Calculated properties

- interstitial O near the interface of amorphous HfO2 on amorphous In2O3, 2.9 Å into the amorphous In2O3 from interface 2, bonded to 1 Hf + 2 In at charge +1, bonded to 4 In at charge -2: r2SCAN (remark: one site in one model; one charge is only metastable; the glass itself may hold the carrier; the defect moves or rebonds away from this site; its depth differs with its charge; the same calculation in HSE06 missed its lab check) transition level above valence band of amorphous In2O3 (0/-1) 1.76 eV